{"formula": "LiSr3Be3(BO3)3F4", "sg": "R3m", "xc": "r2SCAN meta-GGA", "absolute value of eQV_zz/h at the strontium nucleus [MHz]": 19.2, "highest Sr NQR frequency [MHz]": 3.16, "principal EFG component V_zz at the Be site [×10²¹ V/m²]": 0.73, "asymmetry parameter of the electric field gradient at Be": 0.10, "absolute value of eQV_zz/h at the beryllium nucleus [MHz]": 0.936, "highest Be NQR frequency [MHz]": 0.469}
{"formula": "HgBiAs", "sg": "Cmcm", "xc": "r2SCAN+rVV10", "absolute value of eQV_zz/h at the arsenic nucleus [MHz]": 20.5, "highest As NQR frequency [MHz]": 10.6}